Relaxed structures from a DFT study of Cu on Sn's site in Zn2SnO4 (P4122)

They can include metastable forms and reference structures, such as a clean host or a free molecule. Learned potentials proposed many of the starting structures, and made any amorphous part.

A periodic cell (CuO64Sn15Zn32, charge -1, net moment 2 μB), relaxed in HSE06:
112
Lattice="6.133 6.133 -8.6148 6.133 -6.133 -8.6148 -6.133 6.133 -8.6148" pbc="T T T"
Zn 4.744 6.135 -23.697
O 4.55 3.197 -21.628
O 4.558 6.056 -21.591
Zn 6.136 4.752 -21.542
O 7.723 3.202 -21.446
Zn 4.575 7.686 -20.466
O 2.939 4.558 -19.477
O 6.22 1.573 -19.357
Sn 7.58 3.069 -19.385
O 6.212 4.563 -19.437
O 9.072 1.588 -19.293
O 2.928 7.714 -19.294
O 2.939 1.567 -19.241
Zn 4.575 4.543 -18.291
O 1.635 0.111 -17.273
O 7.695 0.087 -17.287
Zn 6.049 1.388 -17.267
O 1.597 2.911 -17.3
O 7.723 2.94 -17.332
O 1.572 6.209 -17.277
O 1.585 9.071 -17.324
O 4.497 0.111 -17.193
O 10.703 0.086 -17.178
Zn 0.083 1.389 -17.197
Sn 9.2 1.448 -17.232
Cu 3.066 1.468 -17.233
O 4.535 2.911 -17.165
O 4.559 6.209 -17.188
Zn 0.003 7.519 -17.23
Sn 3.065 7.578 -17.233
Zn 1.556 4.543 -16.174
Zn 7.668 4.574 -16.155
O 3.192 1.567 -15.224
O 9.326 1.587 -15.171
O 3.205 7.714 -15.171
Zn 4.669 0.015 -15.145
O -0.088 1.573 -15.107
O 6.045 1.566 -15.137
Sn 4.649 3.041 -15.128
Sn -1.449 3.068 -15.081
Zn -1.388 6.136 -15.073
Zn 4.746 6.122 -15.083
O -0.074 7.707 -15.126
Sn -1.438 9.205 -15.075
O 9.331 -1.586 -14.985
O 6.038 4.544 -15.039
O -0.08 4.563 -15.028
O 3.192 4.558 -14.989
O -0.069 10.696 -15.036
Zn 1.587 1.549 -14.054
Zn 7.655 1.548 -14.017
Zn 1.557 7.685 -13.999
O 4.553 -2.938 -13.015
O 4.559 -0.077 -12.978
O -1.591 3.202 -13.019
O 4.538 3.193 -13.039
O -1.58 6.062 -12.968
O 4.559 6.056 -12.973
Sn 3.072 -1.443 -12.923
Zn 6.134 -1.389 -12.923
Sn 9.198 -1.45 -12.92
O 1.579 -0.07 -12.882
O 7.707 -0.078 -12.877
Sn 3.069 4.684 -12.933
Zn 6.131 4.743 -12.928
Zn -0.005 4.752 -12.922
O 1.575 6.055 -12.874
O 7.728 -2.939 -12.811
O 1.583 3.198 -12.834
O 7.711 3.196 -12.835
Zn 4.578 1.554 -11.866
Zn -1.588 7.681 -11.796
O 2.938 -1.581 -10.864
O -3.198 4.528 -10.874
O 2.934 4.546 -10.867
O 6.227 -1.589 -10.812
Zn 1.387 0.003 -10.777
Zn 7.519 -0.011 -10.767
Sn 1.437 3.069 -10.772
Sn 7.571 3.064 -10.771
O 0.068 4.562 -10.815
O 6.22 4.568 -10.817
Zn 1.388 6.134 -10.768
O 6.219 -4.567 -10.713
Sn 7.615 -3.094 -10.722
O 0.072 1.573 -10.724
O 2.929 1.588 -10.678
O 6.203 1.57 -10.724
Zn 4.597 -1.559 -9.695
Zn -1.579 4.635 -9.674
Zn 4.593 4.596 -9.694
O 1.572 0.078 -8.666
O 1.584 2.938 -8.71
O 4.559 0.079 -8.569
Zn -0.004 1.387 -8.62
Sn 3.065 1.448 -8.618
O 4.543 -3.192 -8.519
O -1.587 2.937 -8.525
O 4.548 2.938 -8.524
Zn -4.555 4.636 -7.561
Zn 1.539 4.598 -7.541
O 3.203 1.589 -6.558
O -0.07 1.57 -6.511
Sn -1.439 3.065 -6.463
O 3.194 -1.582 -6.371
O -2.937 4.528 -6.362
O -0.088 4.569 -6.419
Zn 1.555 1.555 -5.37
Sn 3.06 -1.442 -4.312
O 1.572 -0.077 -4.257
Zn -1.524 1.548 -3.217
Zn 1.462 0.015 -2.091

A periodic cell (CuO64Sn15Zn32, charge -2, net moment 1 μB), relaxed in HSE06 with forces of up to 0.17 eV/Å left:
112
Lattice="6.133 6.133 -8.6148 6.133 -6.133 -8.6148 -6.133 6.133 -8.6148" pbc="T T T"
Zn 4.755 6.144 -23.701
O 4.552 3.212 -21.637
O 4.559 6.059 -21.592
Zn 6.132 4.749 -21.539
O 7.714 3.198 -21.444
Zn 4.577 7.687 -20.468
O 2.934 4.577 -19.478
O 6.215 1.566 -19.37
Sn 7.57 3.063 -19.383
O 6.202 4.556 -19.429
O 2.897 1.595 -19.337
O 9.066 1.588 -19.295
O 2.932 7.72 -19.295
Zn 4.561 4.507 -18.277
O 1.629 0.104 -17.281
O 7.731 0.074 -17.295
Zn 6.035 1.35 -17.27
O 7.718 2.933 -17.333
O 1.421 3.027 -17.328
O 1.56 6.23 -17.28
O 1.591 9.073 -17.324
O 4.655 -0.03 -17.152
O 10.721 0.102 -17.177
Zn 0.129 1.415 -17.185
Cu 3.089 1.418 -17.239
Sn 9.209 1.452 -17.233
O 4.529 2.885 -17.16
O 4.553 6.191 -17.193
Sn 3.066 7.571 -17.234
Zn 1.532 4.565 -16.175
Zn 7.658 4.56 -16.152
Zn 4.665 0.008 -15.161
O 9.333 1.59 -15.169
O 3.201 7.704 -15.172
O -0.086 1.584 -15.088
O 3.222 1.553 -15.116
O 6.062 1.57 -15.127
Sn 4.636 3.018 -15.128
Sn -1.446 3.077 -15.08
Zn -1.395 6.146 -15.067
Zn 4.742 6.106 -15.089
O -0.076 7.715 -15.125
Sn -1.439 9.214 -15.08
O 9.333 -1.578 -14.987
O 6.029 4.533 -15.043
O -0.093 4.582 -15.003
O 3.184 4.56 -14.991
O -0.068 10.7 -15.036
Zn 1.604 1.547 -14.044
Zn 7.661 1.559 -14.021
Zn 1.557 7.687 -13.999
O 4.533 -2.951 -13.016
O 4.558 -0.086 -12.967
O -1.596 3.202 -13.018
O 4.556 3.21 -13.022
O -1.581 6.069 -12.971
O 4.557 6.059 -12.979
Sn 3.068 -1.446 -12.921
Zn 6.137 -1.383 -12.93
Sn 9.192 -1.443 -12.917
O 1.57 -0.08 -12.868
O 7.715 -0.058 -12.879
Sn 3.074 4.683 -12.938
Zn 6.129 4.74 -12.931
Zn -0.003 4.758 -12.92
O 1.581 6.059 -12.873
O 7.716 -2.917 -12.828
O 1.592 3.198 -12.83
O 7.716 3.201 -12.832
Zn 4.584 1.557 -11.88
Zn -1.613 7.693 -11.796
O 2.93 -1.585 -10.86
O 6.205 -1.562 -10.856
O -3.18 4.524 -10.874
O 2.944 4.544 -10.869
Zn 1.383 -0.01 -10.77
Zn 7.513 -0.006 -10.772
Sn 1.45 3.059 -10.775
Sn 7.579 3.076 -10.768
O 0.087 4.546 -10.841
O 6.227 4.576 -10.819
Zn 1.388 6.13 -10.762
O 6.203 -4.562 -10.732
Sn 7.599 -3.08 -10.719
O 0.077 1.568 -10.726
O 2.936 1.582 -10.676
O 6.205 1.583 -10.727
Zn 4.609 -1.557 -9.703
Zn -1.543 4.6 -9.672
Zn 4.605 4.617 -9.697
O 1.574 0.074 -8.662
O 1.584 2.936 -8.71
O 4.559 0.084 -8.567
Zn -0.009 1.374 -8.618
Sn 3.064 1.449 -8.616
Zn 6.133 1.405 -8.619
O 4.512 -3.168 -8.512
O -1.571 2.898 -8.522
O 4.549 2.944 -8.528
Zn -4.551 4.655 -7.576
Zn 1.526 4.604 -7.538
O 3.203 1.595 -6.557
O -0.072 1.556 -6.507
Sn -1.439 3.056 -6.46
O 3.187 -1.58 -6.369
O -2.944 4.508 -6.356
O -0.069 4.535 -6.387
Zn 1.549 1.565 -5.354
Sn 3.061 -1.435 -4.309
O 1.565 -0.084 -4.274
Zn -1.529 1.545 -3.219
Zn 1.476 0.042 -2.083

A periodic cell (CuO64Sn15Zn32, charge +1), relaxed in DD-RSH-CAM with forces of up to 0.16 eV/Å left:
112
Lattice="6.133 6.133 -8.6148 6.133 -6.133 -8.6148 -6.133 6.133 -8.6148" pbc="T T T"
Zn 4.719 6.124 -23.682
O 4.547 3.189 -21.629
O 4.553 6.028 -21.578
Sn 3.066 4.67 -21.531
Zn 6.139 4.732 -21.533
O 7.737 3.199 -21.428
Zn 4.578 7.671 -20.458
O 2.94 4.524 -19.477
Sn 7.601 3.062 -19.38
O 6.23 4.54 -19.423
O 6.241 1.571 -19.325
O 9.082 1.589 -19.273
O 2.92 7.724 -19.275
O 2.971 1.562 -19.104
Zn 4.577 4.595 -18.326
O 7.692 0.091 -17.275
O 1.693 2.85 -17.29
O 7.719 2.922 -17.332
O 1.583 6.219 -17.269
O 1.603 9.082 -17.33
O 10.707 0.091 -17.177
O 1.731 0.203 -17.245
O 4.402 0.204 -17.207
Zn 0.023 1.41 -17.202
Zn 6.11 1.41 -17.249
Sn 9.199 1.439 -17.226
Cu 3.067 1.506 -17.225
O 4.441 2.852 -17.161
O 4.55 6.218 -17.182
Zn -0.002 7.523 -17.221
Sn 3.067 7.586 -17.225
Zn 7.679 4.584 -16.163
Zn 1.555 4.595 -16.126
O 3.161 1.564 -15.346
O 5.998 1.563 -15.156
O 9.317 1.588 -15.178
O 3.212 7.723 -15.176
Zn 4.69 -0.006 -15.09
O -0.109 1.571 -15.126
Sn -1.468 3.062 -15.072
Sn 4.653 3.056 -15.107
O 6.019 4.528 -15.064
Zn -1.4 6.131 -15.071
Zn 4.739 6.128 -15.074
O -0.085 7.705 -15.118
Sn -1.44 9.192 -15.073
O 3.217 -1.598 -14.963
O 9.34 -1.607 -14.963
O -0.097 4.54 -15.029
O 3.193 4.525 -14.974
O -0.077 10.691 -15.038
Zn 1.509 1.536 -14.014
Zn 7.647 1.531 -14.007
Zn 1.554 7.671 -13.993
O 4.506 3.162 -13.06
O 4.563 -2.933 -13.016
O 4.551 -0.089 -12.983
O -1.605 3.198 -13.024
O 4.566 6.019 -12.965
Sn 3.076 -1.459 -12.912
Zn 6.129 -1.411 -12.909
O 1.59 -0.094 -12.887
O 7.7 -0.114 -12.872
Zn -0.007 4.732 -12.919
Sn 3.066 4.671 -12.921
Zn 6.136 4.721 -12.928
O -1.59 6.038 -12.95
O 1.579 6.028 -12.873
O 7.76 -2.971 -12.777
O 1.585 3.189 -12.822
O 7.702 3.199 -12.821
Zn 4.573 1.537 -11.835
Zn -1.51 7.668 -11.822
O 2.938 -1.595 -10.869
O -3.216 4.536 -10.873
O 2.925 4.526 -10.874
O 6.247 -1.605 -10.773
Zn 1.399 -0.001 -10.766
Zn 7.527 -0.005 -10.762
Sn 1.44 3.059 -10.764
Sn 7.571 3.057 -10.767
O 0.077 4.558 -10.799
O 6.239 4.568 -10.788
Zn 1.413 6.125 -10.769
O 6.267 -4.57 -10.68
Sn 7.612 -3.078 -10.73
O 0.084 1.572 -10.719
O 2.923 1.588 -10.661
O 6.217 1.573 -10.714
Zn 4.586 -1.549 -9.674
Zn -1.592 4.581 -9.718
Zn 4.582 4.576 -9.683
O 1.579 0.089 -8.663
O 1.591 2.926 -8.717
O 4.553 0.089 -8.559
Zn 0.001 1.39 -8.616
Sn 3.066 1.449 -8.611
O 4.547 -3.211 -8.505
O -1.603 2.95 -8.508
O 4.542 2.926 -8.505
Zn -4.541 4.581 -7.504
Zn 1.551 4.576 -7.539
O 3.21 1.588 -6.562
O -0.084 1.573 -6.508
Sn -1.439 3.056 -6.455
O 3.194 -1.595 -6.353
O -0.107 4.567 -6.434
Zn 1.56 1.536 -5.386
Sn 3.056 -1.459 -4.309
O 1.582 -0.089 -4.239
Zn -1.515 1.531 -3.215
Zn 1.443 -0.006 -2.132

A periodic cell (CuO64Sn15Zn32, charge +1, net moment 4 μB), relaxed in DD-RSH-CAM with forces of up to 0.11 eV/Å left:
112
Lattice="6.133 6.133 -8.6148 6.133 -6.133 -8.6148 -6.133 6.133 -8.6148" pbc="T T T"
Zn 4.743 6.122 -23.698
O 4.525 3.183 -21.623
O 4.551 6.031 -21.591
Sn 3.063 4.671 -21.53
Zn 6.127 4.732 -21.519
O 7.729 3.186 -21.428
Zn 4.586 7.657 -20.461
O 2.944 4.532 -19.479
Sn 7.58 3.051 -19.382
O 6.227 4.543 -19.428
O 6.206 1.564 -19.298
O 9.061 1.582 -19.274
O 2.932 7.742 -19.27
O 2.896 1.528 -19.182
Zn 4.587 4.564 -18.298
O 4.435 0.126 -17.388
O 7.688 0.106 -17.268
O 1.624 2.88 -17.293
O 7.725 2.929 -17.328
O 1.576 6.214 -17.276
O 1.603 9.066 -17.322
O 10.71 0.106 -17.183
Sn 9.199 1.441 -17.226
Zn 6.162 1.505 -17.197
Cu 3.066 1.567 -17.226
O 4.509 2.88 -17.158
O 4.557 6.214 -17.175
Zn -0.003 7.52 -17.219
Sn 3.066 7.564 -17.226
O 1.698 0.126 -17.063
Zn 1.545 4.564 -16.154
Zn 1.565 10.565 -16.029
O 3.237 1.528 -15.269
O -0.073 1.565 -15.153
O 9.337 1.581 -15.177
O 3.201 7.742 -15.181
O 6.026 1.573 -15.137
Sn -1.448 3.05 -15.069
Sn 4.638 3.06 -15.118
O 6.021 4.531 -15.055
Zn -1.397 6.126 -15.076
Zn 4.743 6.134 -15.074
O -0.089 7.707 -15.119
Sn -1.461 9.184 -15.058
O 9.329 -1.603 -14.965
O 6.001 -1.529 -15.047
O -0.095 4.543 -15.024
O 3.188 4.532 -14.973
O -0.092 10.668 -15.008
O 3.23 -1.571 -14.95
Zn 4.718 0.066 -14.903
Zn 1.578 1.529 -14.033
Zn 7.68 1.533 -13.993
Zn 1.547 7.657 -13.99
O 4.539 3.181 -13.051
O 4.555 -2.935 -13.019
O -1.597 3.186 -13.023
Zn 6.126 4.697 -12.954
O -1.592 6.03 -12.957
O 4.563 6.027 -12.973
Sn 3.069 -1.475 -12.888
Zn 6.14 -1.436 -12.883
O 1.592 -0.103 -12.88
O 4.557 -0.104 -12.902
O 7.703 -0.106 -12.864
Zn 0.005 4.732 -12.932
Sn 3.07 4.671 -12.922
O 1.581 6.031 -12.861
O 7.726 -2.952 -12.786
O 1.607 3.183 -12.829
O 7.71 3.198 -12.818
Zn 4.582 1.564 -11.817
Zn -1.578 7.662 -11.804
Zn 4.585 7.666 -11.844
O 2.927 -1.609 -10.855
O 2.937 4.53 -10.872
O -3.23 4.562 -10.887
O 6.245 -1.602 -10.782
Zn 1.397 -0.008 -10.761
Zn 7.522 0.001 -10.763
Sn 1.461 3.051 -10.779
Sn 7.578 3.075 -10.762
O 0.091 4.535 -10.829
O 6.264 4.604 -10.79
Zn 1.39 6.122 -10.754
O 6.239 -4.56 -10.7
Sn 7.628 -3.072 -10.719
O 0.089 1.574 -10.718
O 2.931 1.585 -10.658
O 6.224 1.593 -10.706
Zn -1.565 4.432 -9.808
Zn 4.585 -1.54 -9.683
Zn 4.597 4.592 -9.683
O 1.581 0.093 -8.66
O 1.59 2.935 -8.723
Zn 6.104 -4.628 -8.64
O 4.552 0.093 -8.562
Zn 0.003 1.388 -8.617
Sn 3.066 1.455 -8.611
O 4.541 -3.204 -8.509
O -1.603 2.933 -8.515
O 4.543 2.935 -8.5
Zn 1.548 -1.54 -7.539
Zn 1.535 4.592 -7.539
O 3.201 1.585 -6.564
O -0.091 1.594 -6.516
Sn -1.446 3.075 -6.46
O 3.206 -1.609 -6.367
Zn 1.55 1.564 -5.405
Sn 3.063 -1.474 -4.334
O 1.575 -0.104 -4.32
Zn 1.415 0.067 -2.319

A periodic cell (CuO64Sn15Zn32, charge -1, net moment 2 μB), relaxed in DD-RSH-CAM with forces of up to 0.13 eV/Å left:
112
Lattice="6.133 6.133 -8.6148 6.133 -6.133 -8.6148 -6.133 6.133 -8.6148" pbc="T T T"
Zn 4.734 6.135 -23.697
O 4.542 3.196 -21.639
O 4.552 6.039 -21.59
Zn 6.136 4.739 -21.542
O 7.73 3.201 -21.436
Zn 4.582 7.68 -20.466
O 2.938 4.548 -19.489
O 6.236 1.579 -19.354
Sn 7.589 3.069 -19.385
O 6.228 4.556 -19.434
O 9.071 1.595 -19.281
O 2.928 7.722 -19.284
O 2.945 1.578 -19.216
Zn 4.578 4.544 -18.29
O 1.652 0.141 -17.267
O 7.702 0.102 -17.286
Zn 6.048 1.397 -17.264
O 1.621 2.902 -17.309
O 7.73 2.941 -17.342
O 1.579 6.224 -17.276
O 1.594 9.071 -17.334
O 4.479 0.14 -17.199
O 10.696 0.101 -17.18
Zn 0.083 1.398 -17.2
Cu 3.066 1.473 -17.232
Sn 9.2 1.457 -17.231
O 4.511 2.902 -17.155
O 4.553 6.224 -17.189
Zn 0.004 7.531 -17.23
Sn 3.065 7.587 -17.233
Zn 1.553 4.544 -16.175
Zn 7.664 4.579 -16.155
O 3.187 1.578 -15.248
O 9.326 1.595 -15.182
O 3.204 7.722 -15.182
Zn 4.658 0.018 -15.15
O -0.104 1.58 -15.11
O 6.029 1.574 -15.134
Sn 4.638 3.039 -15.128
Sn -1.458 3.068 -15.081
Zn -1.399 6.135 -15.073
Zn 4.734 6.122 -15.083
O -0.092 7.713 -15.125
Sn -1.448 9.205 -15.074
O 3.197 -1.608 -14.968
O 9.331 -1.593 -14.974
O 3.193 4.549 -14.978
O 6.02 4.537 -15.042
O -0.097 4.555 -15.031
O -0.087 10.691 -15.037
Zn 1.583 1.543 -14.057
Zn 7.651 1.542 -14.016
Zn 1.55 7.679 -14
O 4.544 -2.937 -13.026
O 4.552 -0.094 -12.977
O -1.599 3.201 -13.03
O 4.53 3.192 -13.049
O -1.584 6.045 -12.967
O 4.554 6.039 -12.972
Sn 3.07 -1.451 -12.924
Sn 9.2 -1.46 -12.921
Zn 6.133 -1.4 -12.923
O 1.583 -0.088 -12.883
O 7.713 -0.096 -12.878
Zn -0.004 4.739 -12.923
Sn 3.069 4.674 -12.934
Zn 6.132 4.732 -12.928
O 1.581 6.038 -12.875
O 7.737 -2.94 -12.8
O 1.592 3.198 -12.823
O 7.72 3.197 -12.823
Zn 4.584 1.548 -11.865
Zn -1.584 7.675 -11.792
O 2.938 -1.59 -10.876
O -3.198 4.524 -10.883
O 2.933 4.538 -10.879
O 6.246 -1.596 -10.809
Zn 1.398 0.002 -10.776
Zn 7.531 -0.011 -10.767
Sn 1.446 3.068 -10.772
Sn 7.581 3.064 -10.769
O 0.087 4.556 -10.814
O 6.237 4.561 -10.814
Zn 1.398 6.135 -10.768
O 6.235 -4.56 -10.716
Sn 7.626 -3.096 -10.721
O 0.09 1.579 -10.725
O 2.93 1.595 -10.667
O 6.221 1.576 -10.725
Zn 4.602 -1.553 -9.696
Zn -1.574 4.648 -9.671
Zn 4.598 4.601 -9.695
O 1.578 0.095 -8.665
O 1.592 2.938 -8.72
O 4.553 0.096 -8.57
Zn -0.004 1.398 -8.62
Sn 3.064 1.457 -8.619
O 4.535 -3.191 -8.509
O -1.595 2.937 -8.515
O 4.54 2.937 -8.512
Zn -4.56 4.649 -7.564
Zn 1.533 4.603 -7.54
O 3.203 1.596 -6.57
O -0.088 1.576 -6.51
Sn -1.449 3.065 -6.465
O 3.194 -1.59 -6.36
O -0.105 4.562 -6.421
Zn 1.55 1.549 -5.37
Sn 3.062 -1.451 -4.312
O 1.58 -0.093 -4.258
Zn -1.52 1.542 -3.218
Zn 1.472 0.017 -2.086

A periodic cell (CuO64Sn15Zn32, charge -2, net moment 1 μB), relaxed in DD-RSH-CAM:
112
Lattice="6.133 6.133 -8.6148 6.133 -6.133 -8.6148 -6.133 6.133 -8.6148" pbc="T T T"
Zn 4.744 6.145 -23.7
O 4.542 3.213 -21.649
O 4.553 6.042 -21.59
Zn 6.131 4.736 -21.539
O 7.723 3.199 -21.432
Zn 4.584 7.68 -20.468
O 2.935 4.566 -19.491
O 6.23 1.573 -19.368
Sn 7.579 3.061 -19.382
O 6.22 4.55 -19.429
O 2.897 1.6 -19.34
O 9.066 1.596 -19.283
O 2.934 7.728 -19.282
Zn 4.567 4.517 -18.274
O 1.619 0.111 -17.283
O 7.732 0.095 -17.293
Zn 6.038 1.369 -17.265
O 7.73 2.936 -17.344
O 1.441 3.019 -17.342
O 1.567 6.244 -17.28
O 1.6 9.069 -17.338
O 4.645 -0.004 -17.154
O 10.71 0.117 -17.176
Zn 0.123 1.424 -17.189
Cu 3.087 1.425 -17.239
Sn 9.207 1.46 -17.232
O 4.548 6.212 -17.19
Sn 3.066 7.578 -17.233
O 4.536 2.898 -17.143
Zn 1.529 4.564 -16.181
Zn 7.653 4.567 -16.152
Zn 4.659 0.011 -15.157
O 9.334 1.599 -15.181
O 3.197 7.716 -15.184
O -0.099 1.59 -15.091
O 3.228 1.564 -15.113
O 6.049 1.578 -15.123
Sn 4.633 3.022 -15.123
Sn -1.455 3.074 -15.08
Zn -1.406 6.144 -15.069
Zn 4.729 6.108 -15.086
O -0.096 7.722 -15.126
Sn -1.45 9.215 -15.078
O 9.331 -1.587 -14.977
O 6.015 4.532 -15.039
O -0.109 4.572 -15.009
O 3.184 4.55 -14.977
O -0.087 10.694 -15.035
Zn 1.6 1.541 -14.041
Zn 7.659 1.553 -14.017
Zn 1.549 7.681 -13.997
O 4.523 -2.949 -13.029
O 4.553 -0.107 -12.961
O -1.602 3.202 -13.029
O 4.547 3.213 -13.032
O -1.585 6.046 -12.972
O 4.549 6.043 -12.976
Sn 3.07 -1.455 -12.922
Zn 6.138 -1.395 -12.93
Sn 9.192 -1.449 -12.919
O 1.576 -0.1 -12.869
O 7.721 -0.076 -12.88
Zn -0.002 4.744 -12.921
Sn 3.073 4.676 -12.934
Zn 6.128 4.729 -12.928
O 1.586 6.041 -12.875
O 7.725 -2.914 -12.819
O 1.601 3.201 -12.819
O 7.728 3.2 -12.819
Zn 4.591 1.551 -11.883
Zn -1.606 7.684 -11.802
O 2.929 -1.596 -10.872
O 6.224 -1.571 -10.852
O -3.183 4.517 -10.885
O 2.944 4.537 -10.876
Zn 1.395 -0.009 -10.772
Zn 7.526 -0.008 -10.773
Sn 1.46 3.064 -10.779
Sn 7.588 3.075 -10.771
O 0.103 4.542 -10.838
O 6.241 4.564 -10.818
Zn 1.398 6.132 -10.763
O 6.217 -4.555 -10.736
Sn 7.606 -3.082 -10.725
O 0.096 1.577 -10.725
O 2.936 1.593 -10.666
O 6.224 1.588 -10.729
Zn 4.613 -1.554 -9.702
Zn -1.538 4.609 -9.67
Zn 4.611 4.622 -9.694
O 1.579 0.094 -8.662
O 1.595 2.935 -8.726
O 4.555 0.101 -8.57
Zn -0.009 1.388 -8.617
Zn 6.135 1.414 -8.621
Sn 3.065 1.455 -8.617
O 4.506 -3.171 -8.501
O -1.582 2.9 -8.509
O 4.539 2.941 -8.513
Zn -4.562 4.658 -7.577
Zn 1.52 4.61 -7.541
O 3.202 1.604 -6.569
O -0.092 1.565 -6.505
Sn -1.45 3.057 -6.458
O 3.189 -1.59 -6.359
O -0.088 4.531 -6.39
O -2.944 4.504 -6.348
Zn 1.541 1.558 -5.353
Sn 3.06 -1.446 -4.31
O 1.571 -0.104 -4.279
Zn -1.526 1.542 -3.222
Zn 1.481 0.041 -2.083

A periodic cell (CuO64Sn15Zn32, charge +1, net moment 4 μB), relaxed in HSE06:
112
Lattice="6.133 6.133 -8.6148 6.133 -6.133 -8.6148 -6.133 6.133 -8.6148" pbc="T T T"
Zn 4.747 6.119 -23.695
O 4.537 3.183 -21.615
O 4.559 6.049 -21.591
Zn 6.128 4.743 -21.52
O 7.724 3.186 -21.438
Zn 4.579 7.666 -20.458
O 2.943 4.539 -19.469
Sn 7.571 3.049 -19.381
O 6.21 4.546 -19.427
O 6.186 1.55 -19.301
O 9.063 1.575 -19.285
O 2.929 7.733 -19.282
O 2.897 1.515 -19.219
Zn 4.58 4.561 -18.297
O 4.467 0.117 -17.339
O 7.679 0.085 -17.272
O 1.609 2.883 -17.286
O 7.718 2.925 -17.318
O 1.569 6.199 -17.277
O 1.596 9.07 -17.311
O 10.719 0.085 -17.179
Sn 9.199 1.427 -17.226
Cu 3.066 1.54 -17.226
Zn 6.148 1.475 -17.203
O 4.524 2.883 -17.165
O 4.563 6.199 -17.175
Zn -0.004 7.511 -17.219
Sn 3.066 7.557 -17.226
O 1.665 0.117 -17.113
Zn 1.553 4.561 -16.154
Zn 1.565 10.603 -16.061
O 3.235 1.516 -15.233
O -0.054 1.55 -15.151
O 9.336 1.574 -15.167
O 3.203 7.733 -15.169
O 6.016 -1.52 -15.052
O 6.042 1.565 -15.137
Sn -1.439 3.05 -15.07
Sn 4.648 3.059 -15.116
O 6.038 4.538 -15.053
Zn -1.386 6.123 -15.077
Zn 4.755 6.134 -15.072
O -0.073 7.699 -15.12
Sn -1.452 9.185 -15.061
O 3.225 -1.559 -14.972
O 9.328 -1.596 -14.977
O -0.077 4.546 -15.024
O 3.189 4.539 -14.982
O -0.074 10.679 -15.011
Zn 4.722 0.061 -14.927
Zn 1.584 1.534 -14.026
Zn 7.681 1.539 -13.995
Zn 1.553 7.666 -13.994
O 4.56 -2.934 -13.012
O -1.591 3.186 -13.013
O 4.548 3.185 -13.037
Zn 6.127 4.705 -12.95
O -1.582 6.047 -12.961
O 4.57 6.044 -12.972
Sn 3.068 -1.46 -12.893
Sn 9.197 -1.452 -12.918
Zn 6.138 -1.428 -12.886
O 1.582 -0.086 -12.876
O 4.566 -0.088 -12.912
O 7.696 -0.088 -12.864
Zn 0.005 4.743 -12.931
Sn 3.069 4.681 -12.919
O 1.574 6.049 -12.861
O 7.718 -2.948 -12.799
O 1.596 3.183 -12.837
O 7.706 3.199 -12.825
Zn 4.577 1.568 -11.822
Zn -1.584 7.667 -11.811
Zn 4.584 7.672 -11.842
O 2.937 4.537 -10.86
O -3.225 4.573 -10.865
O 2.928 -1.604 -10.846
O 6.228 -1.595 -10.784
Zn 1.386 -0.01 -10.76
Zn 7.51 0.001 -10.765
Sn 1.452 3.051 -10.775
Sn 7.571 3.076 -10.758
O 0.074 4.546 -10.826
O 6.249 4.613 -10.785
Zn 1.385 6.12 -10.756
O 6.223 -4.568 -10.7
Sn 7.617 -3.074 -10.721
O 0.073 1.566 -10.717
O 2.931 1.575 -10.67
O 6.207 1.588 -10.705
Zn -1.565 4.47 -9.776
Zn 4.581 -1.549 -9.683
Zn 4.589 4.583 -9.682
O 1.574 0.073 -8.661
O 1.581 2.933 -8.71
Zn 6.118 -4.658 -8.633
O 4.558 0.073 -8.561
Zn 0.004 1.378 -8.617
Sn 3.066 1.446 -8.611
O 4.548 -3.208 -8.518
O -1.596 2.937 -8.526
O 4.551 2.933 -8.512
Zn 1.551 -1.549 -7.539
Zn 1.543 4.583 -7.54
O 3.202 1.575 -6.553
O -0.074 1.588 -6.516
Sn -1.439 3.076 -6.464
O 3.204 -1.604 -6.376
Zn 1.557 1.568 -5.4
Sn 3.065 -1.46 -4.329
O 1.567 -0.088 -4.31
Zn 1.411 0.061 -2.294
